Computed values

Formula  Case  Functional  Remark  Result
SiH3SiH2 adsorbed on a silicon-terminated Mo3Si(110) slab precovered with 14.8 fluorine atoms per nm²  1.35 nm² cell  r2SCAN+rVV10//rev-vdW-DF2  the same calculation in rev-vdW-DF2 missed its lab check on clean surfaces; the surface itself rearranges; the layer rearranges into a higher form than its reference, and a lower one may exist; an adsorbate has partly split; the layer has a lower arrangement that the search missed; may include a further rebuilding of the surface  coverage-induced change in adsorption energy from the clean surface (positive if weaker) 1.84 eV
amorphous In-Zn oxide (In:Zn = 1:2)  O atom (bonded to 1 In and 3 Zn; 2.98 Å from the defect) at interstitial H (charge -1; as H on metal; nearest metals Zn at 1.6 Å, Zn at 1.8 Å, Zn at 2.5 Å, In at 2.9 Å and Zn at 3.3 Å)  LAK on r2SCAN geometries  such values missed their lab check; a learned potential made the glass; usually not the lowest form at this charge; the sign means little, as η is near 1  ¹⁷O C_Q -0.60 MHz